Calculated properties

When PtAgO2 (C2/m) is calculated with r²SCAN, the separation of the closest pair of atoms is 2.012 angstrom.
When CuTa5 (C2/m, No. 12) is calculated with r²SCAN, the separation of the closest pair of atoms is 2.779 angstrom.
When Cd3Zn2Te5 (Cm) is calculated with HSE, the separation of the closest pair of atoms is 2.660 angstrom.
When Sn6AsTe3S2 (C2/m) is calculated with r²SCAN, the separation of the closest pair of atoms is 2.882 angstrom.
When SnPb5S6 (P2/m, No. 10) is calculated with r²SCAN, the separation of the closest pair of atoms is 2.934 angstrom.
When Cr2ScTe4 (C2/m, No. 12) is calculated with r²SCAN, the separation of the closest pair of atoms is 2.730 angstrom.
When KAsF6 (C2/m) is calculated with HSE, the separation of the closest pair of atoms is 1.730 angstrom.
We ran HSE on Ga5P4Sb (Cm) and found that its separation of the closest pair of atoms is 2.359 angstrom.
We ran HSE on Al2Ga2InP5 (Cm, No. 8) and found that its separation of the closest pair of atoms is 2.354 angstrom.
We ran GGA-PBEsol on Cr2Zr3N5 (C2/m, No. 12) and found that its separation of the closest pair of atoms is 2.071 angstrom.
We ran GGA-PBEsol on CoPTe (P21/c, No. 14) and found that its separation of the closest pair of atoms is 2.222 angstrom.
When La2YScO6 (P21/c) is calculated with r²SCAN, the separation of the closest pair of atoms is 2.109 angstrom.
We ran r²SCAN on Nb6CP2 (C2/m) and found that its separation of the closest pair of atoms is 2.200 angstrom.
We ran HSE on YSeO3F (P21/c, No. 14) and found that its separation of the closest pair of atoms is 1.674 angstrom.
When HgZn2Se3 (Cc) is calculated with HSE, the separation of the closest pair of atoms is 2.462 angstrom.
When Pd5Se (C2/m, No. 12) is calculated with r²SCAN, the separation of the closest pair of atoms is 2.456 angstrom.